First-principles data

## gaseous ScCp2I
PBE0-D3(BJ) results
shortest Sc–C bond distance between the central atom and a ligand: 2.440 Å
maximum Sc-C distance between the central atom and its ligands: 2.466 Å
Sc-I bond length (central atom to ligand): 2.769 Å
intrinsic atomic orbital charge on the central Sc: 1.22 e
central-atom Sc charge from Bader charge analysis: 1.80 e

## gaseous Sc(MeCp)⁺, doublet, cation of: (methylcyclopentadienyl)scandium
ωB97X-D3(BJ) results
shortest Sc–C bond length (central atom to ligand): 2.315 Å
longest center-to-ligand Sc–C distance: 2.406 Å